DFT results

orthorhombic Pb4Ti2Sb2O13 [Imm2, No. 44], neutral vacant Sb site, vs. pure elements, 42 atoms/cell by AM05 (remark: doubtful: it includes the strain energy of another functional's geometry) → ΔEf 9.85 eV
rhombohedral Cd2NF [R-3m, No. 166] by PET-MAD-S 1.6 (machine-learned potential) → Hill-averaged shear modulus GH 26.66 GPa, Hill Young's modulus EH 73.30 GPa, elastic tensor component C11 166.2 GPa, elastic tensor component C12 80.16 GPa, elastic tensor component C13 68.84 GPa, elastic tensor component C33 123.6 GPa
α-SnS [Pnma] by HSE06@PBE (remark: doubtful: the k-points may have missed a band edge, or a crossing of bands) → calculated bandgap energy 1.34 eV; vs experiment: band gap = 1.07 eV
SnSb2Se2Te2 [R3m] by vdW-DF-C09 → calculated HOMO-LUMO gap 0.070 eV
HfTiNbN3 [Imm2], (010) surface, 6.5 Å film by DFT (PBEsol) → average distance from each atom to its closest neighbor 2.103 Å, slab thickness between the outermost nuclei 4.579 Å, shortest interatomic distance 2.001 Å
B2 MgY [Pm-3m], (110) surface, 16.1 Å film by DFT (LDA) → calculated bandgap energy 0.00 eV
tetragonal La4BiSb [I4mm, No. 107] by DFT (PBE) → near-Fermi-level density of states (DOS, window half-width ≈ 0.2 eV) 1.405 states/eV per atom, Hill-averaged shear modulus GH 27.65 GPa, Hill Young's modulus EH 69.85 GPa, elastic tensor component C11 76.43 GPa, elastic tensor component C12 31.56 GPa, elastic tensor component C13 32.12 GPa
trigonal MgZnSe2 [P3m1, No. 156] by DFT (PBE) → a 4.147 Å, cell length c 6.787 Å
monoclinic SnSiO4 [P2, No. 3] by WC → calculated bandgap energy 2.60 eV
(0001)-oriented dhcp Co surface [P6_3/mmc, No. 194], t_film = 9.9 Å by DFT (PBE) → magnetic moment per atom 1.69 μB per atom
InP, (110)-oriented film, around 8 angstroms thick, outermost indium swapped out for yttrium by DFT (PBE) → E_vac − E_VBM 4.41 eV
monoclinic PtSn4 [C2/c, No. 15], neutral vacant Sn site, 30-atom supercell by DFT (PBE) → near-Fermi-level density of states (DOS, window half-width ≈ 0.4 eV) 0.388 states/eV per atom
Hf2TiC3 [Immm], (001) surface, 9.6 Å film by DFT (r2SCAN) (remark: doubtful: it includes the strain energy of another functional's geometry) → surface formation energy 3.78 J m-2
orthorhombic Ge3SiO8 [Cmmm, No. 65], neutral native O interstitial, vs. pure elements, 24 atoms/cell by DFT (PBE) → ΔEf 3.78 eV
cubic VNiSi [F-43m, No. 216] by DFT (PBEsol) → near-Fermi-level density of states (DOS, window half-width ≈ 0.2 eV) 1.327 states/eV per atom, ⟨vF⟩ 1.432 10⁵ m/s, spin polarization P close to the Fermi level 78.41 %, max. atomic spin moment ms 0.678 Bohr magnetons, Hill-averaged shear modulus GH 79.78 GPa, Hill Young's modulus EH 209.1 GPa
scotlandite (PbSO3), (010) face, t_film = 10.8 Å by DFT (LDA) → conduction band minimum below the vacuum level 3.20 eV
(110)-oriented orthorhombic YAl2N3 surface [Cmc2_1, No. 36], t_film = 10.0 Å by DFT (PBEsol) → calculated bandgap energy 2.07 eV
Cd2HgS3 [P3m1], In substituting for Hg, 1 in 4 by DFT (PBE) → calculated widest gap in the density of states around EF 0.467 eV, calculated HOMO-LUMO gap 0.000 eV
(010)-oriented orthorhombic GeSi3 surface [Imm2, No. 44], 19.2 Å slab, dangling bonds saturated with H by DFT (PBEsol) → film thickness t between the outermost non-hydrogen atom centers 16.72 Å, shortest distance between non-H atoms 2.341 Å
(110)-oriented β-NiAl surface, t_film = 14.3 Å by DFT (PBE) → calculated bandgap energy 0.00 eV; vs experiment: bulk NiAl (CsCl structure, Pm-3m): band gap = 0 eV (metallic, no gap)
Ga5AlP3As3 [Pm] by DFT (r2SCAN) → a 6.814 Å, length of lattice vector b 3.933 Å, cell length c 9.626 Å
TaNbC2 [P4/mmm] by DFT (r2SCAN) (remark: doubtful) → near-Fermi-level density of states (DOS, window half-width ≈ 0.4 eV) 0.321 states/eV per atom
La2Al2I [P63/mmc], (11-20) surface, 8.7 Å film by revPBE → work function Φ 2.81 eV
(311)-oriented alpha-Ge surface, 5.2 Å slab, dangling bonds saturated with H by DFT (PBEsol) → surface energy referenced to the bulk and molecular H2 0.504 J m-2
(11-20)-oriented rhombohedral CsNaF2 surface [R-3m, No. 166], t_film = 7.6 Å by DFT (PBE) → average distance from each atom to its closest neighbor 2.393 Å, slab thickness between the outermost nuclei 7.208 Å, shortest interatomic distance 2.210 Å
rhombohedral CoNiO3 [R3c, No. 161] by DFT (PBE) → average volume per atom 8.9 Å³/atom
(010)-oriented orthorhombic PdAuSn8 surface [C222, No. 21], t_film = 11.5 Å by revPBE (remark: doubtful: it includes the strain energy of another functional's geometry) → surface formation energy 0.36 J m-2
(110)-oriented CsCl-type TlI surface [Pm-3m, No. 221], t_film = 14.9 Å by SCAN → E_vac − E_VBM 5.78 eV; vs experiment: TlI (Cmcm): ionisation energy = 5.6 eV (p-type)
SnBiSbTe4, sheet by DFT (PBEsol) → E_vac − E_VBM 5.14 eV
orthorhombic FeCoPtNi [Pmm2, No. 25] by DFT (PBEsol) → lowest optical-branch frequency at the BZ center (negative for an imaginary mode) 123.0 cm⁻¹
ZrSnO4 [I41/a] by DFT (r2SCAN) → ΔHf -2.73 eV/atom
cubic BSb, B-site Be, 1 out of 16 by r2SCAN+D3(BJ)-ATM → energy of substitution -0.14 eV